Calculated properties

When an In atom (bonded to 6 O; 2.78 Å from the defect) at interstitial H (charge +1; as a hydroxyl; nearest metals Ga at 2.4 Å, In at 2.8 Å, Ga at 2.8 Å, Ga at 3.0 Å and In at 3.1 Å) in amorphous In-Ga-Zn-O (In:Ga:Zn = 1:4:1) is calculated with HSE06 on r²SCAN geometries (remark: such values missed their lab check, which had only other elements; a learned potential made the glass), the ¹¹⁵In quadrupolar coupling constant C_Q is 231 MHz. We ran optB88-vdW//rev-vdW-DF2 on the decomposition of H2O* into OH* and H* over Ir(111) with MeCp preadsorbed at 1.9 × 10¹⁴ cm⁻² (surface cell area 1.61 nm²) (remark: not checked against measurements) and found that its ΔE of reaction with adsorbates at infinite separation is 0.11 eV. When the decomposition of chemisorbed or physisorbed Hf(NH2)F to surface-bound Hf(NH)F and H on Hf/N-terminated HfN(100) is calculated with harmonic transition-state theory on optB88-vdW//rev-vdW-DF2 (remark: the same calculation in rev-vdW-DF2 missed its lab check on barriers; the barrier may be too low, as DFT didn't follow the whole path), the 200 °C forward rate constant, log10(k/s⁻¹) is 4.9, the 300 °C forward rate constant, log10(k/s⁻¹) is 6.3, the 400 °C forward rate constant, log10(k/s⁻¹) is 7.3 and the log10 kb (s⁻¹ per site, unit coverages) at 300 °C is 1.1. When SiCl4 adsorbed on Ni-terminated δ-Ni2Si(100) (axes b < a < c) precovered with 5.7 Cl per nm² (1.05 nm² cell) is calculated with r²SCAN+rVV10//rev-vdW-DF2 (remark: the same calculation in rev-vdW-DF2 missed its lab check on clean surfaces), the adsorbate binding energy (negative = attractive) is -0.85 eV and the ΔE_ads relative to the clean surface (positive = weaker adsorption) is 0.30 eV. When solid Zr(C12H24N3)2Cl2 (C12H24N3 has SMILES CC(C)N=C([N-]C(C)C)N1CCCCC1) (molecular crystal, SG P-1, 2 f.u./primitive cell, hypothetical packing modeled on the Ti analog) is calculated with rev-vdW-DF2 (remark: this method missed its lab check on differences between like compounds; this functional's sublimation energies depend on the pseudopotentials), the static energy of sublimation ΔE_sub, phonons and molecular vibrations excluded is 183.1 kJ mol⁻¹, the enthalpy of sublimation at 298 K, estimated as the static sublimation energy minus 2RT is 178.1 kJ mol⁻¹, the crystal dissociation energy into unrelaxed monomers is 193.6 kJ mol⁻¹ and the molecular relaxation energy (gas-phase minimum minus isolated molecule at its crystal geometry) is -10.5 kJ mol⁻¹. We ran r²SCAN+rVV10 on the band of the S-H stretch of hydrogen-bonded SH2 bonded to Zn (the higher in wavenumber of 2 such; one mode per cell) at the reacting site after the step S-H* + MoO2Cl2 → S-MoO2Cl* + HCl on zinc-blende ZnS(110) with 1 ML of H2S (one per surface Zn), one-third dissociated into SH and H (cell area 1.2 nm²) (remark: the product may have lower forms) and found that its average bond length for the stretching mode is 1.353 angstrom, its longitudinal interatomic force constant (Cartesian IFC) of the bond is 23.1 eV/Å² and its hydrogen-bonding distance r(H···O) is 2.13 angstrom. We ran DFT-PBEsol on a cluster of 5 cobalt atoms on the otherwise adsorbate-free (110) face of rutile TiO2 (not reacted with the substrate) (remark: the same calculation in r2SCAN+rVV10 missed its lab check; depends on the slab's thickness) and found that its ΔE(upright or heaped − flat-lying) is -1.12 eV. When 2H-MoSe2:Cl (P63/mmc, [Cl] = 6.7×10²⁰ cm⁻³, 2.08% of Se sites) (layered bulk, q = 0 dopants in a periodic supercell, cell fixed at the host r2SCAN+rVV10 lattice, dopant site 3m, spin-orbit coupling not included) is calculated with HSE06 on r²SCAN+rVV10 geometries (remark: this method missed its lab check; another form is close in energy, and other methods may prefer it), the calculated ΔEg (undoped host, same electron density, jellium background) is -0.014 eV. We ran HISS on F_O in amorphous In-Ga-Zn-O (In:Ga:Zn = 3:1:2) (at an O site with original In–O bond lengths of 2.09, 2.10 and 2.15 Å) (remark: a learned potential made the glass; not checked against measurements; one site in one model) and found that its Fermi level, counted upwards from the conduction band minimum, at which the ion takes two electrons and parts into a neutral O vacancy and a distant ion (charge +1) is 0.50 eV. We ran DD-RSH-CAM on a gold-for-aluminum substitution in YAG (yttrium aluminum garnet) in Ia-3d, #230 (Wyckoff position 24d, coordinated by 4 O at an average distance of 1.77 Å) and found that its zero-phonon energy for electron capture at a centre of charge 0 is 4.19 eV, its dFC (electron capture, initial charge state 0) is 2.18 eV, its average phonon energy ⟨ħω⟩ for electron trapping at a defect of charge 0 is 67 meV, its lower bound on the Huang–Rhys factor S for electron capture in charge state 0 is 32.5, its classical barrier for nonradiative electron capture in the 0 charge state is 0.46 eV and its Eem (radiative e⁻ capture, initial charge 0) is 2.01 eV. We ran r²SCAN with HSE06 band edges on a phosphorus-for-oxygen substitution in α-quartz silicon dioxide (growth conditions chosen to minimise the dopant's formation energy, chemical potentials of -0.11 eV (P) and -4.41 eV (O) referenced to the elements) (remark: not converged with the cell's size; an unsure finite-size correction; not checked against measurements) and found that its defect formation energy of the +4 charge state for EF at the valence band edge is -3.27 eV. When a Ta atom (in C8H24N4Ta; bonded to 4 N, and to 2 O of the surface) of the adsorbed product of the step O-H* + Ta(NMe2)5 → O-Ta(NMe2)4* + HNMe2 on a-Ta2O5 (4.7 OH/nm²) (adsorbed at a surface density of 0.79 × 10¹⁴ per cm²) is calculated with r²SCAN+rVV10 (remark: one small patch, and a learned potential made the glass; the surface is metastable, as it has a lower form; the product may have lower forms), the smallest bonded Ta–N distance is 1.99 angstrom, the maximum bond distance r_max(Ta–N) is 2.14 angstrom, the smallest r(Ta–O) to a substrate atom is 2.06 angstrom, the longest Ta–O bond length to the surface is 2.32 angstrom and the vertical distance above the highest heavy atom of the adsorbate-free surface is 0.2 angstrom. We ran r²SCAN+rVV10 on polar Pca2₁ HfO2 containing Mg on 6.25% of cation sites together with compensating O-site vacancies on 3.12% of O sites ((111) film, -2% biaxial strain, Hf30Mg2O62 SQS cell, homogeneous polarization switching via Pbcm with O crossing the cation planes) and found that its transition-state volume per cation is 32.01 Å3 and its calculated VBM–CBM gap (at the transition state) is 4.00 eV. When an antimony-for-tantalum substitution in tantalum aluminum carbide (Ta2AlC) in P63/mmc, #194 is calculated with PBEsol on r²SCAN geometries (remark: not checked against measurements), the dissolution energy of Sb with elemental bulk Sb and Ta as reference states is 4.55 eV. We ran DFT-HSE06 on an O vacancy with 2 N in place of 2 O beside it near the interface of amorphous SiO2 on β-Ga2O3(-201) (1.0 Å into β-Ga2O3 from interface 1) (remark: one site in one model; this method missed its lab check) and found that its isotropic N-14 hyperfine coupling constant of the atom with the largest spin density, charge state +4 is 13.6 MHz. We ran r²SCAN+rVV10 on rescaled rev-vdW-DF2 geometries on subsurface nitrogen occupying an interstitial position in Si-terminated NbSi2(10-12) (adsorbate density 9.8 N nm⁻² (10/cell), lowest-energy position of the weakest-bound atom for depths from 2.15 to 4.3 Å, remaining adsorbates on the surface) (remark: the same calculation in rev-vdW-DF2 missed its lab check on pure metals; the layer reconstructs the surface, and other reconstructions may be lower) and found that its energy with respect to surface-adsorbed N is 1.11 eV.